Calculated properties

| compound | symmetry | system | functional | remark | E$_{form}$ [eV atom⁻¹] |
|---|---|---|---|---|---|
| La2Cl3I3 | Amm2 | - | MACE-MPA-0+D3(BJ) (machine-learned potential) | - | -2.27 |
| In3B5C | Amm2 | - | RPBE | - | 0.45 |
| Au$_{2}$K$_{2}$I$_{3}$F$_{3}$ | #42 | - | PBE | - | -1.20 |
| PtHfS$_{2}$Se$_{2}$ | #156 | - | LDA | - | -0.99 |
| rhombohedral BiFeO3 | R3c | - | rSCAN | doubtful: it includes the strain energy of another functional's geometry | -1.53 |
| L21 ZnCo$_{2}$Ge | - | - | PBEsol | - | -0.20 |
| CdSe | - | sheet | PET-OMat-S (machine-learned potential) | - | -0.41 |
| In$_{3}$PAsN | #6 | - | PW91 | - | -0.06 |